The (11-20) surface plane of CuPt-ordered In0.5Ga0.5Sb (thickness t = 8.9 Å) was studied in PBE+D4 (remark: doubtful: it includes the strain energy of another functional's geometry), where its surface energy γ equals 0.55 J/m^2.

Within PBE+D3(BJ), cubic Ag2O (Pn-3m) (remark: doubtful: the gap is so narrow that the bands may be crossed or inverted) is found to have a calculated smallest direct gap of 0.046 eV. As measured, it has a band gap of 1.2 eV (approximate value).